First-principles data

| Compound | Case | Theory | Remark | Shortest Nb-O distance (Nb with 6 neighbors) [Å] | Longest Nb-O distance (Nb with 6 neighbors) [Å] | Shortest Nb-Br distance (Nb with 6 neighbors) [Å] | Longest Nb-Br distance (Nb with 6 neighbors) [Å] |
|---|---|---|---|---|---|---|---|
| NbOI2-type NbOBr2 monolayer | at +4% strain along the metal-oxygen chain axis with the other axis held, uniform polarization reversal at fixed lattice, at the transition state | r²SCAN+rVV10 | not checked against measurements | 1.78 | 2.25 | 2.58 | 2.68 |